Simulation summary

## otherwise clean GaP(110) surface, reaction C2H5* → H* + C2H4(g) (β-hydride elimination; the group's β H atom goes to a surface P atom that is bonded to its site) at two bonded surface atoms (Ga-C2H5 and bare P), surface cell area 1.25 nm²
r2SCAN+rVV10 results
bond distance of the new H-P bond in the product state: 1.42 Å